MnSe [R-3m], (0001) in-plane biaxial strain of +1.5% / AM05+U / maximum local spin moment 4.479 μ_B
V2TiHfO8 [C222] / DFT (PBEsol) / maximum local spin moment 0.764 μ_B
rutile FeF2 [P42/mnm] / DFT (PBEsol) / maximum local spin moment 3.774 μ_B [expt.: ordered moment 4 μB (for Fe, 23 K)]
IrVAg3O5 [P1] / r2SCAN meta-GGA / maximum local spin moment 1.780 μ_B